Computed values

| Compound | Space group | Case | Theory | Valence band maximum below the vacuum level [eV] | lab value |
|---|---|---|---|---|---|
| Rb3AsTeSeS2 | P21/c, no. 14 | (100) surface | DFT (r2SCAN) | 4.7 | - |
| Ge6Sb | R-3m, no. 166 | (0001) surface | DFT (r2SCAN) | 4.7 | - |
| cristobalite-type boron orthophosphate | - | (100) surface | DFT (r2SCAN) | 9.2 | - |
| Sr3As4O12I2 | P-3, no. 147 | (0001) surface | r2SCAN+rVV10 | 7.6 | - |
| Li2BaGe | Pmmn, no. 59 | (101) surface | DFT (r2SCAN) | 2.7 | - |
| Li5MgSbTe2 | Imm2, no. 44 | (010) surface | r2SCAN+rVV10 | 4.5 | - |
| CsAgMoS4 | P2, no. 3 | (100) surface | r2SCAN+rVV10 | 5.7 | - |
| baddeleyite-type tantalum oxide nitride | - | (11-1) surface | DFT (r2SCAN) | 6.5 | - |
| K3TiMn2As3S | Cm, no. 8 | (010) surface | r2SCAN+rVV10 | 2.7 | - |
| CdTe (cadmium(II) telluride) | Pa-3, no. 205 | (100) surface | r2SCAN+rVV10 | 5.4 | CdTe (F-43m): ionisation energy 5.72 eV |
| Cr2Se2S | C2/c, no. 15 | (10-2) surface | r2SCAN+rVV10 | 5.5 | - |
| LiMoO2 | I41/amd | (001) surface | r2SCAN+U | 3.4 | - |
| CdZn2TeSe2 | Cc, no. 9 | (010) surface | r2SCAN+rVV10 | 5.7 | - |
| BiOsWO7 | P21 | (001) surface | DFT (r2SCAN) | 6.8 | - |
| Co3MoN4 | Pmn21, no. 31 | (010) surface | DFT (r2SCAN) | 4.9 | - |
| CoMn2Br6 | Pnnm, no. 58 | (100) surface | r2SCAN+rVV10 | 6.5 | - |
| InSnTe | R-3m, no. 166 | (0001) surface | DFT (r2SCAN) | 5.0 | - |
| Sc2GeSb2S8 | C2/m, no. 12 | (001) surface | r2SCAN+rVV10 | 5.3 | - |
| Ga2TiO5 | Cmcm | (011) surface | DFT (r2SCAN) | 7.1 | - |
| LaWO3 | Pnma, no. 62 | (001) surface | DFT (r2SCAN) | 3.6 | - |
| YMnScS4 | Imma | (110) surface | DFT (r2SCAN) | 5.5 | - |
| AcBiOS2 | P4/nmm | (001) surface | r2SCAN+rVV10 | 5.3 | - |
| LiBaCuGeSe4 | I-4, no. 82 | (100) surface | r2SCAN+rVV10 | 4.8 | - |
| Bi2UO6 (bismuth uranate) | P-3m1, no. 164 | (01-11) surface | DFT (r2SCAN) | 6.1 | - |